First-principles data

Compound; Space group; Theory; Remark; Heat of formation [eV/atom]; lab value
MoAs; I41md; DFT (PBEsol); -; -0.25; -
rock-salt SiC; Fm-3m; DFT-LDA; -; 0.36; SiC (3C, F-43m): formation enthalpy -0.325 eV/atom (298 K)
Hf2ZrCr2N5; I4/mmm; DFT (PBE); -; -1.20; -
ScInAlN3; C2/m; DFT (PBE); doubtful: it includes the strain energy of another functional's geometry; -0.76; -
AuCuIn; P63/mmc; DFT-LDA; doubtful: it includes the strain energy of another functional's geometry; -0.02; -
Hf4FeSb2; I4/mcm; DFT (PBE); -; -0.46; -
cubic La2O3; -; DFT (PBEsol); -; -3.52; La2O3 (P-3m1): formation enthalpy -447 kcal/mol (298 K)
ZrTiN2Br2; Pmm2; PET-OMAD-S+D3(BJ) (machine-learned potential); -; -1.70; -